Simulation summary

Crystal  System  Method  Remark  log10 k_hop(100 °C) in s⁻¹, minimum-E_a transfer of H from a metal cation to a lattice oxygen giving OH, charge state +1  log10 k_hop(250 °C) in s⁻¹, minimum-E_a transfer of H from a metal cation to a lattice oxygen giving OH, charge state +1  log10 k_hop(400 °C) in s⁻¹, minimum-E_a transfer of H from a metal cation to a lattice oxygen giving OH, charge state +1
an O vacancy holding one H in amorphous In-W oxide (In:W = 5:1)  mean over sites  DD-PBE0 + transition-state theory with r2SCAN prefactors  a learned potential made the glass; not checked against measurements; in r2SCAN it would probably ionise first at some sites  -1.8  2.4  4.8